| Crystal | System | Theory | Remark | Result |
|---|---|---|---|---|
| bare W(110) | reaction Ru(EtCp)2 → Ru(EtCp)* + EtCp* (Ru(EtCp)2 = bis(ethylcyclopentadienyl)ruthenium) at a full inhibitor layer of butylphosphonic acid (bound by BuPO3H2 → PC4H10O3* + ½ H2; 5.4 per nm²), less one molecule per cell,, 1.48 nm² cell | r²SCAN+rVV10 | not checked against measurements; from a constrained structure, not a true saddle; the inhibitors move aside, over an unknown barrier; the reference layer relaxed to a lower form | E_TS relative to the separated reactants 8.99 eV; surface reaction barrier starting from the adsorbed state 9.56 eV; ΔE‡ shift of the TS level by the inhibitor (inhibited − uninhibited, best site on each) 12.41 eV |
| layered Ruddlesden-Popper perovskite Sr4Ti3O10 | (001) film at +3% biaxial strain, space group Aea2 | HSE06 on r²SCAN+rVV10 geometries | not checked against measurements; the Ruddlesden-Popper cell can't hold tilts that may lower it | computed band gap 3.80 eV |